Computed values

amorphous InGaZnO4 generated with a cooling rate of 3 K/ps, Ga atom (neighbours O at 1.79, 1.80 and 1.87 Å; nearest metal Zn at 2.87 Å; 1.6 Å from the defect) with the most spin in its sphere at an O vacancy (charge +1; the missing O was bonded to 2 In, 1 Ga and 1 Zn; nearest metals Ga at 1.6 Å, Zn at 2.0 Å, In at 2.1 Å, In at 2.5 Å and Zn at 3.3 Å) | HSE06 on r²SCAN geometries (remark: not checked against measurements; a learned potential made the glass; this method's Ga and In couplings were 30 to 70% too small in two measured radicals; the isotropic part lacks core polarization; this form is never the stable one in HSE06) | a_iso for ⁶⁹Ga 554 MHz | smallest-magnitude principal value of the ⁶⁹Ga hyperfine tensor 499 MHz | intermediate-magnitude ⁶⁹Ga A-tensor principal component 503 MHz | principal ⁶⁹Ga HFCC (largest in magnitude) 660 MHz